[scalar-relativistic LDA] Y + Hg system (two neutral atoms in free space), lowest electronic state found, relative to the separate atoms (remark: not checked against measurements): interaction energy at a separation of 1.4 Å = 48.50 eV, interaction energy at a separation of 1.5 Å = 32.70 eV, interaction energy at a separation of 1.6 Å = 22.15 eV, interaction energy at a separation of 1.8 Å = 10.13 eV, interaction energy at a separation of 2 Å = 4.416 eV, interaction energy at a separation of 2.2 Å = 1.683 eV